DFT results

amorphous InGaZnO_x (In/Ga/Zn molar ratio 1/4/1), O atom (bonded to 2 Ga and 1 Zn at 1.82 to 2.00 Å) (the lower in coupling of 2 such), pristine, quenched model 4 by HSE06 on r2SCAN geometries (remark: such values missed their lab check; a learned potential made the glass) → ¹⁷O quadrupole coupling C_Q (eQV_zz/h) 4.87 MHz
α-cristobalite SiO2(101) with a single-silanol density of 4.9 nm⁻², band of the antisymmetric deformation of CH3 bonded to N (12 modes per cell) at the reacting site after the step Zn-O-H* + Hf(NMe2)4 → Zn-O-Hf(NMe2)3* + HNMe2 (earlier: ZnMe2 binds at O-H and loses Me as CH4, then H2O replaces the grafted group's Me with OH, releasing CH4), A_cell = 1.6 nm² by r2SCAN+rVV10 (remark: such values missed their lab check in r2SCAN+rVV10; the product may have lower forms) → harmonic vibrational frequency of the band's lowest mode 1447 cm^-1, highest harmonic normal-mode frequency within the band 1509 cm^-1, harmonic frequency ω seen with the IR field perpendicular to the surface plane 1486 cm^-1, infrared absorption wavenumber (harmonic approx., in-plane field) 1481 cm^-1
the reaction Al(N(CH3)2)F* → Al(N(CH3)2)* + F* on Al-terminated Ni2Al3(10-11) by rev-vdW-DF2 → dTS(Al-F), breaking bond 3.31 Å, ν‡ (magnitude of the imaginary frequency, fixed slab) 71 cm^-1, net QTAIM charge on the adsorbate in the transition state -1.29 e, ΔE_ZPE‡ for the forward reaction -0.02 eV
am-Ga2O3, Ga atom (bonded to 5 O; 3.29 Å from the defect) at an O vacancy (charge 0; the missing O was bonded to 3 Ga; nearest metals Ga at 1.4 Å, Ga at 1.8 Å, Ga at 2.2 Å, Ga at 2.8 Å and Ga at 3.0 Å) by r²SCAN (remark: such values missed their lab check; a learned potential made the glass; the sign means little, as η is near 1) → gallium-71 quadrupolar coupling C_Q -10.4 MHz, asymmetry ηQ of the quadrupole coupling tensor 0.96
4H-SiC, vanadium atom occupying a Si lattice site complexed with a S atom occupying a C lattice site, 4H polytype, charge +2, spin 1/2, on the quasi-cubic site of C and the quasi-cubic site of Si, about Cs symmetry, nucleus: C with 4 Si at 1.86 to 1.89 Å, 4.01 Å from the atom with the most spin, mean of 2 alike by r2SCAN on HSE06 geometries (remark: in a test radical the isotropic part was over 25% off the all-electron value) → isotropic ¹³C hyperfine coupling constant 9.04 MHz, axial component b of the carbon-13 hyperfine tensor (A∥ = a + 2b) 1.11 MHz
(001)-oriented monoclinic HfO2 after surface hydroxylation (7.6 × 10¹⁴ OH/cm² in bridging sites), surface Hf atom (bonded to 6 O, and to N of the adsorbate; 1.1 Å below the adsorbate-free surface's top heavy atom) beside intact adsorbed NH3, adsorbed at an areal density of 0.95/nm² by HSE06 ΔSCF on r2SCAN+rVV10 geometries (remark: its lab check passed, but had no case like this; its calibration, in a metal, may not carry over; less sure for a transition metal in a compound) → Hf 4f7/2 core ionization energy (relative to the vacuum level of the surface with no adsorbate, calibrated using one experimental peak) 21.37 eV
amorphous Ga-Zn oxide (Ga:Zn = 1:2), O atom (bonded to 4 Zn at 1.96 to 2.09 Å), defect-free, quenched sample 3 by r²SCAN (remark: such values missed their lab check; a learned potential made the glass) → ¹⁷O quadrupole coupling C_Q (eQV_zz/h) -1.60 MHz, asymmetry ηQ of the quadrupole coupling tensor 0.24
fcc Cu Σ3(111)[1-10] symmetric tilt GB (coherent twin) with Mg solute, sitting substitutionally on Cu positions, solute excess counted as 1.51 solute atoms per nm² by LAK + Landauer transport (remark: the same calculation in r2SCAN missed its lab check on pure metals' clean boundaries; the solute hardly binds there; the solute's site lies off the boundary plane; may not be converged) → segregation-induced change in GB specific resistance 0.0045 fΩ m², resistance-area product 0.0302 fΩ m², mean reflection coefficient for electrons 3.26 %, G/A (Landauer) 1.079 ×10¹⁵ S/m²
Cu(cyclo[CCHCHCHCH]) adsorbed on Al/Cu-terminated θ-CuAl2(101) by r2SCAN+rVV10//rev-vdW-DF2 (remark: the same calculation in rev-vdW-DF2 missed its lab check) → formation energy w.r.t. Cu(s) + CH4(g) + H2(g) 6.54 eV
uncovered (110) face of molybdenum, band of the rock of CH3 bonded to Ga and Mo (the lower in wavenumber of 2 such; one mode per cell) at the reacting site after the step GaMe3 → GaMe2* + Me*, A_cell = 1.1 nm² by r2SCAN+rVV10 (remark: such values missed their lab check in r2SCAN+rVV10; the product may have lower forms) → harmonic frequency 577 cm^-1, harmonic frequency with H replaced by D 447 cm^-1
amorphous InGaZnO_x (In/Ga/Zn molar ratio 3/2/1), O atom (bonded to 1 In and 2 Ga; 2.18 Å from the defect) at an O vacancy holding one H (charge +1; as H on metal; the missing O was bonded to 1 In, 1 Ga and 2 Zn; nearest metals Ga at 1.9 Å, Zn at 2.3 Å, In at 2.5 Å, Zn at 2.6 Å and Ga at 3.2 Å) by HSE06 on r2SCAN geometries (remark: such values missed their lab check; a learned potential made the glass; includes a lasting rearrangement of the glass) → ¹⁷O quadrupole coupling C_Q (eQV_zz/h) -5.93 MHz
Co at the coincidence interface of Mo(110) with N-terminated WC-type TaN(0001), substituting on the most compressed Mo site, one solute atom per 1.05 nm², matched at 15:14 surface cells, rotated by 0.4°, TaN strained by 1.4% and -0.7% by r²SCAN (remark: not checked against measurements; an idealized interface, with no sites tried inside the TaN) → segregation energy from substitutional solution in bulk molybdenum (negative when the solute is bound) 0.36 eV
hydrogen-terminated silicon (110) with one Si-H bond per top-layer atom, etch step (*Si)(*SiH)2Si(NH2) + H2O(g) → (*Si)(*SiH)Si(NH2)(OH) + *SiH2 (H2O breaking the Si-Si chain bond), 1.25 nm² slab model by r2SCAN+rVV10 → new Si-O bond length in the product 1.68 Å, new Si-H bond length in the product 1.50 Å
cubic diamond (C), substitutional Au, net magnetization 2 μB (q = -1), 1 μB (q = -2) by HSE06 → offset ΔQ of the potential energy curve minima for charge states -1 and -2 1.22 amu^½ Å, ΔR_max between charge states -1 and -2 0.08 Å
reaction Co(iPr-amd)* + O* → Co* + CH3CH(CH3)NC(CH3)(O)NCH(CH3)CH3* on Co(0001), iPr-amd: N,N'-diisopropylacetamidinate by optB88-vdW//rev-vdW-DF2 (remark: this method puts whole depositions too far uphill) → reaction energy relative to isolated adsorbed species, without coadsorbate interactions 1.67 eV
SnO2(110) (rutile, fluorinated, F coverage 9.3 nm⁻²), reaction Sn(THF)* + 4 F* → Sn vacancy + SnF4(THF)(g) at a top Sn atom (originally bonded to 5 O and 1 F), A = 1.29 nm² per surface cell by r2SCAN+rVV10 (remark: not checked against measurements; a state may be metastable; sensitive to the slab's thickness) → desorption energy of the etching product 4.18 eV